Calculated properties

DFT-HSE06 gives GeSi7 in R-3m, rhombohedral (under biaxial strain of +0.8% in the (0001) plane) a computed band gap of 0.00 eV.